Mg₃Pt₂Au in P4/mmm, -0.75% biaxial strain in the (110) plane by PBEsol -> lowest optical phonon at the zone centre (negative if imaginary) 61.93 cm⁻¹